DFT results

Q: What does GFN1-xTB (tight binding) give for GeSi5 in I-4m2?
A: The volume is 22.3 Å³/atom.

Task: estimate the DFT-LDA result for BaAlSiH in P3m1.
Answer: volume 20.0 Å³/atom

Task: estimate the GGA-PBEsol result for HfZn2Ge in P4/mmm, no. 123.
Answer: volume 15.8 Å³/atom

Q: What does PET-MAD-S 1.6 (machine-learned potential) give for CdZnCl4 in I-4, no. 82?
A: The volume is 28.4 Å³/atom.